First-principles data

crystal & space group & theory & remark & result \\
\hline
triclinic Ga5 O4 Ti1 & P-1 & DFT (r2SCAN) & - & ΔE_f -1.64 eV atom⁻¹ \\
rhombohedral Mo2S5 (molybdenum(V) sulfide) & R-3m & r2SCAN+rVV10 & the magnetic order is undecided & net spin moment 0.03 μB/atom \\